DFT results

formula, space group, case, functional, remark, result
TaSi₂, P6₂22, "freestanding 1.75 nm (0001) film, 8 atomic layers thick, [101̄0] transport direction, T = 300 K", PBEsol on rescaled r2SCAN geometries, not checked against measurements, ballistic conductance per width 9.86 G₀/nm; ballistic conductance per cross-sectional area 0.438 ×10¹⁵ S/m²; ratio to the bulk's ballistic conductance per area 1.22; ratio to the bulk's conductivity (at the same constant relaxation time) 0.858
HfN, Fm3̄m, "freestanding 0.48 nm (110) film, 3 atomic layers thick, [001] transport direction, T = 300 K", RPBE on rescaled r2SCAN geometries, not checked against measurements, ballistic conductance per width 3.43 G₀/nm; ballistic conductance per cross-sectional area 0.550 ×10¹⁵ S/m²; ratio to the bulk's ballistic conductance per area 0.528; ratio to the bulk's conductivity (at the same constant relaxation time) 0.215; share of the ballistic conductance in the majority spin channel 52 %
Ru, P6₃/mmc, "freestanding 0.68 nm (112̄0) film, slab of 5 atomic layers, ordered O adlayer (5 atoms/nm²) on the top surface, 300 K, transport along [11̄00]", RPBE on rescaled r2SCAN geometries, not checked against measurements; functionals differ widely on its moments, ballistic conductance per width (Fermi level shifted by -0.2 eV) 5.07 G₀/nm; ballistic conductance per width (Fermi level shifted by -0.1 eV) 4.97 G₀/nm; ballistic conductance per width (Fermi level shifted by +0.1 eV) 4.81 G₀/nm; ballistic conductance per width (Fermi level shifted by +0.2 eV) 5.20 G₀/nm
Co, P63/mmc, "free-standing 1.7 nm thick (10-10) film, 16 atomic layers, both faces Co-terminated and cut 0.71 Å above the next layer, 300 K, current along [0001]", RPBE on rescaled PBEsol geometries, not checked against measurements, ballistic conductance per width 23.0 G₀/nm; ballistic conductance per cross-sectional area 1.02 ×10¹⁵ S/m²; ratio to the bulk's ballistic conductance per area 0.767; ratio to the bulk's conductivity (at the same constant relaxation time) 0.700; share of the ballistic conductance in the majority spin channel 37 %
Ag, Fm3̄m, "freestanding 1.19 nm (111) film, slab of 5 atomic layers, ordered H adlayer (6.9 atoms/nm²) on the top surface, 300 K, transport along [12̄1]", RPBE on rescaled r2SCAN geometries, not checked against measurements, ballistic conductance per width 9.85 G₀/nm; ballistic conductance per cross-sectional area 0.628 ×10¹⁵ S/m²; ratio to the bulk's ballistic conductance per area 0.757; ratio to the bulk's conductivity (at the same constant relaxation time) 0.555; ratio to the clean film's ballistic conductance (along the same crystal direction) 0.743
Re, P63/mmc, "free-standing 1.9 nm thick (10-11) film, 18 atomic layers, both faces Re-terminated and cut 0.35 Å above the next layer, 300 K, current along [11-2-3]", PBEsol on rescaled r2SCAN geometries, not checked against measurements, ballistic conductance per width (Fermi level shifted by -0.2 eV) 18.8 G₀/nm; ballistic conductance per width (Fermi level shifted by -0.1 eV) 18.9 G₀/nm; ballistic conductance per width (Fermi level shifted by +0.1 eV) 16.5 G₀/nm; ballistic conductance per width (Fermi level shifted by +0.2 eV) 17.3 G₀/nm
TaN, Fm3̄m, "freestanding 1.32 nm (100) film, 6 atomic layers thick, [011] transport direction, T = 300 K", RPBE on rescaled r2SCAN geometries, not checked against measurements, ballistic conductance per width 20.9 G₀/nm; ballistic conductance per cross-sectional area 1.22 ×10¹⁵ S/m²; ratio to the bulk's ballistic conductance per area 0.754; ratio to the bulk's conductivity (at the same constant relaxation time) 0.606
OsSi, Pm-3m, "free-standing 1.1 nm thick (111) film, 13 atomic layers, both faces Si-terminated, 300 K, current along [1-21]", RPBE on rescaled r2SCAN geometries, not checked against measurements, ballistic conductance per width 8.45 G₀/nm; ballistic conductance per cross-sectional area 0.588 ×10¹⁵ S/m²; ratio to the bulk's ballistic conductance per area 1.21; ratio to the bulk's conductivity (at the same constant relaxation time) 0.838
Nb, Im3̄m, "freestanding 0.7 nm (110) film, slab of 3 atomic layers, ordered F adlayer (6.4 atoms/nm²) on the top surface, 300 K, transport along [11̄1̄]", PBEsol on rescaled r2SCAN geometries, not checked against measurements, ballistic conductance per width 9.84 G₀/nm; ballistic conductance per cross-sectional area 1.09 ×10¹⁵ S/m²; ratio to the bulk's ballistic conductance per area 0.571; ratio to the bulk's conductivity (at the same constant relaxation time) 0.409; ratio to the clean film's ballistic conductance (along the same crystal direction) 0.717
NbAs, I41md, "free-standing 0.69 nm thick (100) film, 4 atomic layers, with 2.4 O atoms/nm² adsorbed in an ordered layer on the top face, 300 K, current along [010]", r2SCAN, not checked against measurements; a slightly lower magnetic state may exist, ballistic conductance per width (Fermi level shifted by -0.2 eV) 3.52 G₀/nm; ballistic conductance per width (Fermi level shifted by -0.1 eV) 2.95 G₀/nm; ballistic conductance per width (Fermi level shifted by +0.1 eV) 1.69 G₀/nm; ballistic conductance per width (Fermi level shifted by +0.2 eV) 1.99 G₀/nm
Ru2Al3, I4/mmm, "free-standing 0.65 nm thick (110) film, 3 atomic layers, 300 K, current along [1-10]", PBEsol + non-self-consistent spin-orbit coupling on rescaled r2SCAN geometries, not checked against measurements, ballistic conductance per width (Fermi level shifted by -0.2 eV) 5.11 G₀/nm; ballistic conductance per width (Fermi level shifted by -0.1 eV) 5.66 G₀/nm; ballistic conductance per width (Fermi level shifted by +0.1 eV) 4.45 G₀/nm; ballistic conductance per width (Fermi level shifted by +0.2 eV) 4.56 G₀/nm
TiSi, Pnma, "free-standing 1.75 nm thick (001) film, 28 atomic layers, both faces Si/Ti-terminated and cut 1.13 Å above the next Si/Ti layer, 300 K, current along [100]", RPBE on rescaled r2SCAN geometries, not checked against measurements, ballistic conductance per width (Fermi level shifted by -0.2 eV) 5.83 G₀/nm; ballistic conductance per width (Fermi level shifted by -0.1 eV) 4.77 G₀/nm; ballistic conductance per width (Fermi level shifted by +0.1 eV) 4.98 G₀/nm; ballistic conductance per width (Fermi level shifted by +0.2 eV) 4.64 G₀/nm
TiSi₂, Fddd, "freestanding 1.24 nm (111) film, a < b < c setting, 20 atomic layers, Si-terminated on both faces with the cut 0.28 Å above the next Si layer, ordered H adlayer of 4.4 atoms/nm² on the top face, 300 K, current along [101̄]", PBEsol on rescaled r2SCAN geometries, not checked against measurements, ballistic conductance per width (Fermi level shifted by -0.2 eV) 6.60 G₀/nm; ballistic conductance per width (Fermi level shifted by -0.1 eV) 5.93 G₀/nm; ballistic conductance per width (Fermi level shifted by +0.1 eV) 5.26 G₀/nm; ballistic conductance per width (Fermi level shifted by +0.2 eV) 5.27 G₀/nm
OsAl, Pm3̄m, "freestanding 0.64 nm (110) film, 3 atomic layers thick, [11̄0] transport direction, T = 300 K", PBEsol on rescaled r2SCAN geometries, not checked against measurements, ballistic conductance per width (Fermi level shifted by -0.2 eV) 8.10 G₀/nm; ballistic conductance per width (Fermi level shifted by -0.1 eV) 7.85 G₀/nm; ballistic conductance per width (Fermi level shifted by +0.1 eV) 9.27 G₀/nm; ballistic conductance per width (Fermi level shifted by +0.2 eV) 7.61 G₀/nm
Ta₂Si, I4/mcm, "freestanding 0.39 nm (101) film, slab of 6 atomic planes cleaved to leave Ta 0.34 Å above the underlying Si plane on each face, conduction along [010] at 300 K", PBEsol on rescaled r2SCAN geometries, not checked against measurements, ballistic conductance per width 3.65 G₀/nm; ballistic conductance per cross-sectional area 0.726 ×10¹⁵ S/m²; ratio to the bulk's ballistic conductance per area 1.84; ratio to the bulk's conductivity (at the same constant relaxation time) 1.91
WC, P6̄m2, "freestanding 1.28 nm (0001) film, conduction along [112̄0] at 300 K, ordered array of 6.8 chlorine adatoms per nm² on the upper face of 9 atomic layers ending in tungsten on both sides", PBEsol + non-self-consistent spin-orbit coupling on rescaled r2SCAN geometries, not checked against measurements; the adsorbed atoms are so close that they probably repel and overlap, ballistic conductance per width (Fermi level shifted by -0.2 eV) 5.80 G₀/nm; ballistic conductance per width (Fermi level shifted by -0.1 eV) 5.91 G₀/nm; ballistic conductance per width (Fermi level shifted by +0.1 eV) 6.35 G₀/nm; ballistic conductance per width (Fermi level shifted by +0.2 eV) 6.73 G₀/nm